Computed values

tetragonal TiHfN2 (P4/mmm), (110) slab, 4.4 Å film by GGA-PBE → near-Fermi-level density of states (DOS, window half-width ≈ 0.2 eV) 0.521 states/eV per atom
orthorhombic FeSb2 (Pnnm) by GGA-PBEsol (remark: doubtful) → near-Fermi-level density of states (DOS, window half-width ≈ 0.2 eV) 0.491 states/eV per atom
rhombohedral TaSiC2 (R3m) by GGA-PBE → near-Fermi-level density of states (DOS, window half-width ≈ 0.2 eV) 0.389 states/eV per atom, average Fermi velocity 3.646 10⁵ m/s
monoclinic HfTeS2 (P21/m) by RPBE (remark: doubtful: the k-mesh, or the interpolation on it, may be too coarse) → near-Fermi-level density of states (DOS, window half-width ≈ 0.2 eV) 0.064 states/eV per atom
tetragonal SnCuO2 (P4mm) by PBE+U+D3(BJ) → near-Fermi-level density of states (DOS, window half-width ≈ 0.2 eV) 0.403 states/eV per atom, average Fermi velocity 3.537 10⁵ m/s
YCu (Pm-3m) by GGA-PBEsol → near-Fermi-level density of states (DOS, window half-width ≈ 0.2 eV) 0.582 states/eV per atom, average Fermi velocity 5.840 10⁵ m/s
Au, (111) slab, 21.2 Å film by r²SCAN → near-Fermi-level density of states (DOS, window half-width ≈ 0.2 eV) 0.279 states/eV per atom
NbWMoSi6 (Fmm2), (100) surface, 4.6 Å film by GGA-PBEsol → near-Fermi-level density of states (DOS, window half-width ≈ 0.2 eV) 0.672 states/eV per atom
tetragonal Hf2Si (I4/mcm), (101) slab, 14.0 Å film by LDA → near-Fermi-level density of states (DOS, window half-width ≈ 0.2 eV) 0.587 states/eV per atom
tetragonal Al2Co2Ti (I4mm) by GGA-PBEsol → near-Fermi-level density of states (DOS, window half-width ≈ 0.2 eV) 0.723 states/eV per atom
rhombohedral Zr2CN (R-3m), (11-20) slab, 8.2 Å film by GGA-PBEsol → near-Fermi-level density of states (DOS, window half-width ≈ 0.2 eV) 0.323 states/eV per atom
FeCoB2 (I-4m2), (100) surface, 5.8 Å film by r²SCAN → near-Fermi-level density of states (DOS, window half-width ≈ 0.2 eV) 0.540 states/eV per atom, spin polarization P close to the Fermi level -24.21 %, largest on-site spin moment 2.176 Bohr magnetons
Ni2B (I4/mcm), (101) surface, 6.4 Å film by GGA-PBEsol → near-Fermi-level density of states (DOS, window half-width ≈ 0.2 eV) 0.647 states/eV per atom
orthorhombic PdSi, (100) slab, 11.1 Å film by GGA-PBEsol → near-Fermi-level density of states (DOS, window half-width ≈ 0.2 eV) 0.363 states/eV per atom
rhombohedral TaHfC2 (R-3m), (11-20) slab, 9.6 Å film by GGA-PBEsol → near-Fermi-level density of states (DOS, window half-width ≈ 0.2 eV) 0.366 states/eV per atom
B2 NiAl (Pm-3m), (110) surface, 4.0 Å film by AM05 → near-Fermi-level density of states (DOS, window half-width ≈ 0.2 eV) 0.747 states/eV per atom